Computed values

- CrMoO6 in P4mm, #99: DFT-PBE mass density 3.351 g/cm³, mean distance to the closest neighbouring atom 1.713 Å, cell length a 5.065 Å, unit cell dimension c 4.712 Å, ⟨d⟩ from the Cr site to its 5 NNs 1.751 Å